Simulation summary

At the HSE06 at r²SCAN's lattice level, a substitutional Zn dopant paired with a substitutional N dopant in c-Si (C3v-symmetric defect, net charge -1) shows a mean distance from N to 3 Si neighbours (for the defect's N, 64-site cell, one k-point) of 1.862 Å.